Calculated properties

r²SCAN predicts that Al4 Ni2 Pd1 Ru1 (space group R3̄m) has a plasma frequency of 4.55 eV, a rms Fermi velocity of 4.82 ×10⁵ m/s, a resistivity times mean free path of 13.4 ×10⁻¹⁶ Ω m², a lowest plasma frequency of 4.04 eV, a highest plasma frequency of 4.79 eV and a resistivity times mean free path along best axis of 11.8 ×10⁻¹⁶ Ω m².
r²SCAN gives Ag3 Au2 Pd4 (space group C2/m) a plasma frequency of 5.17 eV, a rms Fermi velocity of 7.33 ×10⁵ m/s, a resistivity times mean free path of 14.1 ×10⁻¹⁶ Ω m², a lowest plasma frequency of 4.81 eV, a highest plasma frequency of 5.43 eV and a resistivity times mean free path along best axis of 12.7 ×10⁻¹⁶ Ω m².
r²SCAN predicts that Au12 Pd5 Sr2 (space group R3̄m) has a plasma frequency of 4.21 eV, a rms Fermi velocity of 6.41 ×10⁵ m/s, a resistivity times mean free path of 18.9 ×10⁻¹⁶ Ω m², a lowest plasma frequency of 3.80 eV, a highest plasma frequency of 4.93 eV and a resistivity times mean free path along best axis of 14.2 ×10⁻¹⁶ Ω m².
r²SCAN predicts that O2 Pd1 Sr1 (space group Cmme) has a plasma frequency of 1.79 eV, a rms Fermi velocity of 2.09 ×10⁵ m/s, a resistivity times mean free path of 39.8 ×10⁻¹⁶ Ω m², a lowest plasma frequency of 0.67 eV, a highest plasma frequency of 2.22 eV and a resistivity times mean free path along best axis of 24.7 ×10⁻¹⁶ Ω m².
r²SCAN predicts that Er2Au2In (space group P4/mbm) has a plasma frequency of 4.12 eV, a rms Fermi velocity of 5.22 ×10⁵ m/s, a resistivity times mean free path of 16.7 ×10⁻¹⁶ Ω m², a lowest plasma frequency of 3.08 eV, a highest plasma frequency of 5.65 eV and a resistivity times mean free path along best axis of 9.14 ×10⁻¹⁶ Ω m².
r²SCAN gives Sc6SiP2Se3 (space group C2/m) a plasma frequency of 3.94 eV, a rms Fermi velocity of 5.96 ×10⁵ m/s, a resistivity times mean free path of 19.8 ×10⁻¹⁶ Ω m², a lowest plasma frequency of 3.34 eV, a highest plasma frequency of 4.26 eV and a resistivity times mean free path along best axis of 16.9 ×10⁻¹⁶ Ω m².
r²SCAN predicts that In12 Mg17 (space group I4̄3m) has a plasma frequency of 4.00 eV, a rms Fermi velocity of 6.42 ×10⁵ m/s and a resistivity times mean free path of 21.8 ×10⁻¹⁶ Ω m².
r²SCAN gives Ag1 Au4 Mg2 Pd1 (space group P4/mmm) a plasma frequency of 7.06 eV, a rms Fermi velocity of 10.5 ×10⁵ m/s, a resistivity times mean free path of 10.8 ×10⁻¹⁶ Ω m², a lowest plasma frequency of 6.99 eV, a highest plasma frequency of 7.09 eV and a resistivity times mean free path along best axis of 10.6 ×10⁻¹⁶ Ω m².